DFT results

We ran HSEsol+SOC on fluorite-type AuAl$_{2}$ (-1% biaxial strain in the (111) plane) (remark: without LO-TO splitting) and found that its highest phonon wavenumber at q = 0 (without LO–TO splitting) is 278 1/cm.

When BaMg2CdGa in I4mm is calculated with r²SCAN, the ΔH$_{f}$ is -0.31 eV/atom.

When ordered Ga$_{0.5}$Al$_{1.5}$NP in Cmm2 is calculated with HSE06 (remark: without LO-TO splitting), the highest phonon wavenumber at q = 0 (without LO–TO splitting) is 556 1/cm.

We ran PBEsol on LaCuMnGe$_{2}$ in I$\bar{4}$m2 and found that its calculated density is 7.419 g/cm3, its average nearest-neighbor distance is 2.608 angstrom, its lattice constant a is 4.166 angstrom, its lattice constant c is 10.38 angstrom and its avg. NN distance at the La site (16 neighbors) is 3.273 angstrom.

When ordered SrSe$_{0.25}$Te$_{0.75}$ in Cmmm (on the lattice of Ba4SeTe3) is calculated with SevenNet-l3i5 (machine-learned potential) (remark: without LO-TO splitting), the highest phonon wavenumber at q = 0 (without LO–TO splitting) is 112 1/cm.

When ordered AlP$_{0.25}$As$_{0.25}$Sb$_{0.5}$ in R3m is calculated with PBEsol, the directionally averaged hole effective mass (harmonic mean) is 0.238 m_0, the polycrystalline shear modulus in the Voigt-Reuss-Hill approximation is 33.91 GPa, the Hill-averaged Young's modulus is 86.34 GPa, the C$_{11}$ is 113.5 GPa and the C$_{12}$ is 39.38 GPa.

We ran PET-MAD-S 1.6+D3(BJ) (machine-learned potential) on RbAsTe$_{2}$ in R3m and found that its C$_{44}$ is 21.09 GPa, its Hill-averaged Poisson ratio is 0.274, its longitudinal sound velocity v$_{l}$ (polycrystalline) is 3.246 km s⁻¹, its v$_{t}$ (polycrystal) is 1.812 km s⁻¹ and its Θ$_{D}$ (elastic) is 187.1 K.

We ran PBEsol on Ag$_{8}$CuNi in Cmmm (remark: doubtful: the k-mesh, or the interpolation on it, may be too coarse) and found that its lattice constant a is 4.003 angstrom, its cell length b is 19.36 angstrom and its lattice constant c is 3.993 angstrom.

When BaCaPdO$_{4}$ in P2/m is calculated with LDA, the K$_{0}$ is 104 GPa.

When SeF$_{4}$ in P2$_{1}$ is calculated with r2SCAN+D3(BJ) (remark: doubtful: it relaxed to a cell whose proportions differ from the given one's by over 8%), the cell volume per atom is 16.2 Å3/atom.

When Nb$_{2}$Ir$_{3}$ in Immm is calculated with AM05, the density of states within about 0.2 eV of the Fermi energy is 0.876 states/eV per atom.

When SnPbSeTe in Pmm2 is calculated with SevenNet-l3i5 (machine-learned potential) (remark: without LO-TO splitting), the highest phonon wavenumber at q = 0 (without LO–TO splitting) is 118 1/cm.